{"formula": "a-SiO2 with OH coverage of 4.1 nm⁻²", "case": "C atom (in a molecule with no bond to the surface; bonded to 2 H and 2 C; C-C 1.48 to 1.52 Å) of intact adsorbed butanal, adsorbed at an areal density of 0.69/nm²", "xc": "r2SCAN ΔSCF on r2SCAN+rVV10 geometries", "remark": "its lab check passed, but had no case like this; one small patch, and a learned potential made the glass; the surface is metastable, as it has a lower form; at best metastable, as a reacted form is lower", "C 1s core-level binding energy (CLBE, from the surface's pre-adsorption vacuum level, aligned to one measured peak) [eV]": 290.89}